Calculated properties

Crystal  System  Theory  Remark  avg. ICOHP (W–W back bonds, intact), before modification, surface W binding 1 added Cl [eV]  Mean ICOHP of the intact W–W back bonds after modification, for surface W bonded to 1 added Cl [eV]
initially bare W(110), after adsorbing 3.5 Cl per nm²  0.85 nm² cell  r2SCAN+rVV10  from a provisional projection  -2.60  -2.49